Simulation summary

- K3P in P63/mmc: AMSET without the carriers' screening of phonons (r²SCAN's bands fitted to HSE06's, with spin-orbit coupling) share of polar phonons in the pure crystal's scattering of electrons at 600 K 99 %, ratio of the best axis's peak power factor with electrons at 600 K by AMSET to the worst axis's at that doping 1.4, peak power factor with electrons at 600 K by AMSET along the best axis 3.1 μW/(cm K²), conductivity with 10¹⁹ electrons per cm³ at 600 K by AMSET 53 S/cm, mobility with 10¹⁹ electrons per cm³ at 600 K by AMSET 33 cm²/(V s)
- HgAg2SiSe2S2 in C2: AMSET without the carriers' screening of phonons (r²SCAN's bands fitted to HSE06's, with spin-orbit coupling) share of polar phonons in the pure crystal's scattering of electrons at 600 K 94 %, ratio of the best axis's peak power factor with electrons at 600 K by AMSET to the worst axis's at that doping 1.6, peak power factor with electrons at 600 K by AMSET along the best axis 3.5 μW/(cm K²), conductivity with 10¹⁹ electrons per cm³ at 600 K by AMSET 77 S/cm, mobility with 10¹⁹ electrons per cm³ at 600 K by AMSET 48 cm²/(V s)
- Ag2MgGeS4 in I-4: AMSET without the carriers' screening of phonons (r²SCAN's bands fitted to HSE06's, with spin-orbit coupling) share of polar phonons in the pure crystal's scattering of electrons at 600 K 91 %, ratio of the best axis's peak power factor with electrons at 600 K by AMSET to the worst axis's at that doping 1.0, peak power factor with electrons at 600 K by AMSET along the best axis 4.0 μW/(cm K²), conductivity with 10¹⁹ electrons per cm³ at 600 K by AMSET 82 S/cm, mobility with 10¹⁹ electrons per cm³ at 600 K by AMSET 51 cm²/(V s)
- GaY3S6 in R3: AMSET without the carriers' screening of phonons (r²SCAN's bands fitted to HSE06's, with spin-orbit coupling) share of polar phonons in the pure crystal's scattering of electrons at 600 K 97 %, ratio of the best axis's peak power factor with electrons at 600 K by AMSET to the worst axis's at that doping 1.9, peak power factor with electrons at 600 K by AMSET along the best axis 7.0 μW/(cm K²), conductivity with 10¹⁹ electrons per cm³ at 600 K by AMSET 5 S/cm, mobility with 10¹⁹ electrons per cm³ at 600 K by AMSET 3 cm²/(V s)
- SrP2 in P2_1/c: AMSET without the carriers' screening of phonons (r²SCAN's bands fitted to HSE06's, with spin-orbit coupling) share of polar phonons in the pure crystal's scattering of electrons at 600 K 98 %, ratio of the best axis's peak power factor with electrons at 600 K by AMSET to the worst axis's at that doping 1.9, peak power factor with electrons at 600 K by AMSET along the best axis 6.0 μW/(cm K²), conductivity with 10¹⁹ electrons per cm³ at 600 K by AMSET 24 S/cm, mobility with 10¹⁹ electrons per cm³ at 600 K by AMSET 15 cm²/(V s)
- Ga2NaCsH8 in R-3: AMSET without the carriers' screening of phonons (r²SCAN's bands fitted to HSE06's, with spin-orbit coupling) share of polar phonons in the pure crystal's scattering of electrons at 600 K 98 %, ratio of the best axis's peak power factor with electrons at 600 K by AMSET to the worst axis's at that doping 1.1, peak power factor with electrons at 600 K by AMSET along the best axis 4.2 μW/(cm K²), conductivity with 10¹⁹ electrons per cm³ at 600 K by AMSET 5 S/cm, mobility with 10¹⁹ electrons per cm³ at 600 K by AMSET 3 cm²/(V s)
- HfBaN2 in P4/nmm: AMSET without the carriers' screening of phonons (r²SCAN's bands fitted to HSE06's, with spin-orbit coupling) share of polar phonons in the pure crystal's scattering of electrons at 600 K 94 %, ratio of the best axis's peak power factor with electrons at 600 K by AMSET to the worst axis's at that doping 15.0, peak power factor with electrons at 600 K by AMSET along the best axis 7.9 μW/(cm K²), conductivity with 10¹⁹ electrons per cm³ at 600 K by AMSET 31 S/cm, mobility with 10¹⁹ electrons per cm³ at 600 K by AMSET 19 cm²/(V s)
- PdCaP2O7 in Imma: AMSET without the carriers' screening of phonons (r²SCAN's bands fitted to HSE06's, with spin-orbit coupling) share of polar phonons in the pure crystal's scattering of electrons at 600 K 90 %, ratio of the best axis's peak power factor with electrons at 600 K by AMSET to the worst axis's at that doping 5.6, peak power factor with electrons at 600 K by AMSET along the best axis 0.6 μW/(cm K²), conductivity with 10¹⁹ electrons per cm³ at 600 K by AMSET 0.00 S/cm, mobility with 10¹⁹ electrons per cm³ at 600 K by AMSET 0.0 cm²/(V s)
- BeGeAsP in Cc: AMSET without the carriers' screening of phonons (r²SCAN's bands fitted to HSE06's, with spin-orbit coupling) share of polar phonons in the pure crystal's scattering of electrons at 600 K 92 %, ratio of the best axis's peak power factor with electrons at 600 K by AMSET to the worst axis's at that doping 2.0, peak power factor with electrons at 600 K by AMSET along the best axis 42.5 μW/(cm K²), conductivity with 10¹⁹ electrons per cm³ at 600 K by AMSET 167 S/cm, mobility with 10¹⁹ electrons per cm³ at 600 K by AMSET 104 cm²/(V s)
- normal spinel In2MgS4: AMSET without the carriers' screening of phonons (r²SCAN's bands fitted to HSE06's, with spin-orbit coupling) share of polar phonons in the pure crystal's scattering of electrons at 600 K 99 %, ratio of the best axis's peak power factor with electrons at 600 K by AMSET to the worst axis's at that doping 1.0, peak power factor with electrons at 600 K by AMSET along the best axis 10.8 μW/(cm K²), conductivity with 10¹⁹ electrons per cm³ at 600 K by AMSET 34 S/cm, mobility with 10¹⁹ electrons per cm³ at 600 K by AMSET 21 cm²/(V s)
- TiCu2Se3 in C2/m: AMSET without the carriers' screening of phonons (r²SCAN's bands fitted to HSE06's, with spin-orbit coupling) share of polar phonons in the pure crystal's scattering of electrons at 600 K 94 %, ratio of the best axis's peak power factor with electrons at 600 K by AMSET to the worst axis's at that doping 10.5, peak power factor with electrons at 600 K by AMSET along the best axis 38.5 μW/(cm K²), conductivity with 10¹⁹ electrons per cm³ at 600 K by AMSET 30 S/cm, mobility with 10¹⁹ electrons per cm³ at 600 K by AMSET 19 cm²/(V s)
- LiGaSe2 in Pna21: AMSET without the carriers' screening of phonons (r²SCAN's bands fitted to HSE06's, with spin-orbit coupling) share of polar phonons in the pure crystal's scattering of electrons at 600 K 96 %, ratio of the best axis's peak power factor with electrons at 600 K by AMSET to the worst axis's at that doping 1.8, peak power factor with electrons at 600 K by AMSET along the best axis 3.4 μW/(cm K²), conductivity with 10¹⁹ electrons per cm³ at 600 K by AMSET 52 S/cm, mobility with 10¹⁹ electrons per cm³ at 600 K by AMSET 32 cm²/(V s)
- zinc-blende GaP in F-43m: AMSET without the carriers' screening of phonons (r²SCAN's bands fitted to HSE06's, with spin-orbit coupling) share of polar phonons in the pure crystal's scattering of electrons at 600 K 75 %, ratio of the best axis's peak power factor with electrons at 600 K by AMSET to the worst axis's at that doping 1.0, peak power factor with electrons at 600 K by AMSET along the best axis 49.6 μW/(cm K²), conductivity with 10¹⁹ electrons per cm³ at 600 K by AMSET 115 S/cm, mobility with 10¹⁹ electrons per cm³ at 600 K by AMSET 72 cm²/(V s)
- AlBa3P3 in Cmce: AMSET without the carriers' screening of phonons (r²SCAN's bands fitted to HSE06's, with spin-orbit coupling) share of polar phonons in the pure crystal's scattering of electrons at 600 K 97 %, ratio of the best axis's peak power factor with electrons at 600 K by AMSET to the worst axis's at that doping 9.4, peak power factor with electrons at 600 K by AMSET along the best axis 5.1 μW/(cm K²), conductivity with 10¹⁹ electrons per cm³ at 600 K by AMSET 10 S/cm, mobility with 10¹⁹ electrons per cm³ at 600 K by AMSET 6 cm²/(V s)
- ordered CdTe0.2S0.8 in I-4m2: AMSET without the carriers' screening of phonons (r²SCAN's bands fitted to HSE06's, with spin-orbit coupling) share of polar phonons in the pure crystal's scattering of electrons at 600 K 97 %, ratio of the best axis's peak power factor with electrons at 600 K by AMSET to the worst axis's at that doping 1.1, peak power factor with electrons at 600 K by AMSET along the best axis 3.6 μW/(cm K²), conductivity with 10¹⁹ electrons per cm³ at 600 K by AMSET 126 S/cm, mobility with 10¹⁹ electrons per cm³ at 600 K by AMSET 79 cm²/(V s)
- ZnBeSi2As4 in I-4: AMSET without the carriers' screening of phonons (r²SCAN's bands fitted to HSE06's, with spin-orbit coupling) share of polar phonons in the pure crystal's scattering of electrons at 600 K 88 %, ratio of the best axis's peak power factor with electrons at 600 K by AMSET to the worst axis's at that doping 1.0, peak power factor with electrons at 600 K by AMSET along the best axis 62.8 μW/(cm K²), conductivity with 10¹⁹ electrons per cm³ at 600 K by AMSET 192 S/cm, mobility with 10¹⁹ electrons per cm³ at 600 K by AMSET 120 cm²/(V s)
- BeGeP2 in I-42d: AMSET without the carriers' screening of phonons (r²SCAN's bands fitted to HSE06's, with spin-orbit coupling) share of polar phonons in the pure crystal's scattering of electrons at 600 K 94 %, ratio of the best axis's peak power factor with electrons at 600 K by AMSET to the worst axis's at that doping 1.3, peak power factor with electrons at 600 K by AMSET along the best axis 42.8 μW/(cm K²), conductivity with 10¹⁹ electrons per cm³ at 600 K by AMSET 132 S/cm, mobility with 10¹⁹ electrons per cm³ at 600 K by AMSET 82 cm²/(V s)
- In2CaP2 in P6_3/mmc: AMSET without the carriers' screening of phonons (r²SCAN's bands fitted to HSE06's, with spin-orbit coupling) share of polar phonons in the pure crystal's scattering of electrons at 600 K 95 %, ratio of the best axis's peak power factor with electrons at 600 K by AMSET to the worst axis's at that doping 3.2, peak power factor with electrons at 600 K by AMSET along the best axis 56.5 μW/(cm K²), conductivity with 10¹⁹ electrons per cm³ at 600 K by AMSET 90 S/cm, mobility with 10¹⁹ electrons per cm³ at 600 K by AMSET 56 cm²/(V s)
- rock-salt YN: AMSET without the carriers' screening of phonons (r²SCAN's bands fitted to HSE06's, with spin-orbit coupling) share of polar phonons in the pure crystal's scattering of electrons at 600 K 98 %, ratio of the best axis's peak power factor with electrons at 600 K by AMSET to the worst axis's at that doping 1.0, peak power factor with electrons at 600 K by AMSET along the best axis 14.6 μW/(cm K²), conductivity with 10¹⁹ electrons per cm³ at 600 K by AMSET 106 S/cm, mobility with 10¹⁹ electrons per cm³ at 600 K by AMSET 66 cm²/(V s)
- wurtz-stannite MgCu2SiS4: AMSET without the carriers' screening of phonons (r²SCAN's bands fitted to HSE06's, with spin-orbit coupling) share of polar phonons in the pure crystal's scattering of electrons at 600 K 90 %, ratio of the best axis's peak power factor with electrons at 600 K by AMSET to the worst axis's at that doping 6.6, peak power factor with electrons at 600 K by AMSET along the best axis 21.0 μW/(cm K²), conductivity with 10¹⁹ electrons per cm³ at 600 K by AMSET 55 S/cm, mobility with 10¹⁹ electrons per cm³ at 600 K by AMSET 34 cm²/(V s)
- ZnCu2GeSe2S2 in Pmn2_1: AMSET without the carriers' screening of phonons (r²SCAN's bands fitted to HSE06's, with spin-orbit coupling) share of polar phonons in the pure crystal's scattering of electrons at 600 K 93 %, ratio of the best axis's peak power factor with electrons at 600 K by AMSET to the worst axis's at that doping 2.1, peak power factor with electrons at 600 K by AMSET along the best axis 8.9 μW/(cm K²), conductivity with 10¹⁹ electrons per cm³ at 600 K by AMSET 200 S/cm, mobility with 10¹⁹ electrons per cm³ at 600 K by AMSET 125 cm²/(V s)
- GaZn2O2N in Cmc2_1: AMSET without the carriers' screening of phonons (r²SCAN's bands fitted to HSE06's, with spin-orbit coupling) share of polar phonons in the pure crystal's scattering of electrons at 600 K 93 %, ratio of the best axis's peak power factor with electrons at 600 K by AMSET to the worst axis's at that doping 1.1, peak power factor with electrons at 600 K by AMSET along the best axis 2.9 μW/(cm K²), conductivity with 10¹⁹ electrons per cm³ at 600 K by AMSET 79 S/cm, mobility with 10¹⁹ electrons per cm³ at 600 K by AMSET 49 cm²/(V s)
- Ga2Cd5Se8 in I-4m2: AMSET without the carriers' screening of phonons (r²SCAN's bands fitted to HSE06's, with spin-orbit coupling) share of polar phonons in the pure crystal's scattering of electrons at 600 K 97 %, ratio of the best axis's peak power factor with electrons at 600 K by AMSET to the worst axis's at that doping 1.1, peak power factor with electrons at 600 K by AMSET along the best axis 3.7 μW/(cm K²), conductivity with 10¹⁹ electrons per cm³ at 600 K by AMSET 136 S/cm, mobility with 10¹⁹ electrons per cm³ at 600 K by AMSET 85 cm²/(V s)
- In2CdGeN4 in I-42m: AMSET without the carriers' screening of phonons (r²SCAN's bands fitted to HSE06's, with spin-orbit coupling) share of polar phonons in the pure crystal's scattering of electrons at 600 K 93 %, ratio of the best axis's peak power factor with electrons at 600 K by AMSET to the worst axis's at that doping 1.0, peak power factor with electrons at 600 K by AMSET along the best axis 5.2 μW/(cm K²), conductivity with 10¹⁹ electrons per cm³ at 600 K by AMSET 302 S/cm, mobility with 10¹⁹ electrons per cm³ at 600 K by AMSET 188 cm²/(V s)
- ordered Hg0.25Cd0.75S in P-43m: AMSET without the carriers' screening of phonons (r²SCAN's bands fitted to HSE06's, with spin-orbit coupling) share of polar phonons in the pure crystal's scattering of electrons at 600 K 95 %, ratio of the best axis's peak power factor with electrons at 600 K by AMSET to the worst axis's at that doping 1.0, peak power factor with electrons at 600 K by AMSET along the best axis 2.9 μW/(cm K²), conductivity with 10¹⁹ electrons per cm³ at 600 K by AMSET 107 S/cm, mobility with 10¹⁹ electrons per cm³ at 600 K by AMSET 67 cm²/(V s)
- β-KSiH3 in Pnma: AMSET without the carriers' screening of phonons (r²SCAN's bands fitted to HSE06's, with spin-orbit coupling) share of polar phonons in the pure crystal's scattering of electrons at 600 K 97 %, ratio of the best axis's peak power factor with electrons at 600 K by AMSET to the worst axis's at that doping 1.7, peak power factor with electrons at 600 K by AMSET along the best axis 5.9 μW/(cm K²), conductivity with 10¹⁹ electrons per cm³ at 600 K by AMSET 5 S/cm, mobility with 10¹⁹ electrons per cm³ at 600 K by AMSET 3 cm²/(V s)
- CeOBr2 in P6_3/mmc: AMSET without the carriers' screening of phonons (r²SCAN's bands fitted to HSE06's, with spin-orbit coupling) share of polar phonons in the pure crystal's scattering of electrons at 600 K 80 %, ratio of the best axis's peak power factor with electrons at 600 K by AMSET to the worst axis's at that doping 20.7, peak power factor with electrons at 600 K by AMSET along the best axis 0.8 μW/(cm K²), conductivity with 10¹⁹ electrons per cm³ at 600 K by AMSET 0.00 S/cm, mobility with 10¹⁹ electrons per cm³ at 600 K by AMSET 0.0 cm²/(V s)
- HgCd7Te8 in F-43m: AMSET without the carriers' screening of phonons (r²SCAN's bands fitted to HSE06's, with spin-orbit coupling) share of polar phonons in the pure crystal's scattering of electrons at 600 K 96 %, ratio of the best axis's peak power factor with electrons at 600 K by AMSET to the worst axis's at that doping 1.0, peak power factor with electrons at 600 K by AMSET along the best axis 4.0 μW/(cm K²), conductivity with 10¹⁹ electrons per cm³ at 600 K by AMSET 286 S/cm, mobility with 10¹⁹ electrons per cm³ at 600 K by AMSET 179 cm²/(V s)
- wurtzite-stannite CdCu2SiSe4: AMSET without the carriers' screening of phonons (r²SCAN's bands fitted to HSE06's, with spin-orbit coupling) share of polar phonons in the pure crystal's scattering of electrons at 600 K 94 %, ratio of the best axis's peak power factor with electrons at 600 K by AMSET to the worst axis's at that doping 1.3, peak power factor with electrons at 600 K by AMSET along the best axis 6.9 μW/(cm K²), conductivity with 10¹⁹ electrons per cm³ at 600 K by AMSET 225 S/cm, mobility with 10¹⁹ electrons per cm³ at 600 K by AMSET 141 cm²/(V s)
- Cd2HgMgS4 in I-42m: AMSET without the carriers' screening of phonons (r²SCAN's bands fitted to HSE06's, with spin-orbit coupling) share of polar phonons in the pure crystal's scattering of electrons at 600 K 96 %, ratio of the best axis's peak power factor with electrons at 600 K by AMSET to the worst axis's at that doping 1.1, peak power factor with electrons at 600 K by AMSET along the best axis 2.8 μW/(cm K²), conductivity with 10¹⁹ electrons per cm³ at 600 K by AMSET 69 S/cm, mobility with 10¹⁹ electrons per cm³ at 600 K by AMSET 43 cm²/(V s)
- AlSe in P6_3/mmc: AMSET without the carriers' screening of phonons (r²SCAN's bands fitted to HSE06's, with spin-orbit coupling) share of polar phonons in the pure crystal's scattering of electrons at 600 K 89 %, ratio of the best axis's peak power factor with electrons at 600 K by AMSET to the worst axis's at that doping 1.2, peak power factor with electrons at 600 K by AMSET along the best axis 20.8 μW/(cm K²), conductivity with 10¹⁹ electrons per cm³ at 600 K by AMSET 49 S/cm, mobility with 10¹⁹ electrons per cm³ at 600 K by AMSET 30 cm²/(V s)
- HfCaN2 in R-3m: AMSET without the carriers' screening of phonons (r²SCAN's bands fitted to HSE06's, with spin-orbit coupling) share of polar phonons in the pure crystal's scattering of electrons at 600 K 98 %, ratio of the best axis's peak power factor with electrons at 600 K by AMSET to the worst axis's at that doping 1.0, peak power factor with electrons at 600 K by AMSET along the best axis 12.8 μW/(cm K²), conductivity with 10¹⁹ electrons per cm³ at 600 K by AMSET 70 S/cm, mobility with 10¹⁹ electrons per cm³ at 600 K by AMSET 44 cm²/(V s)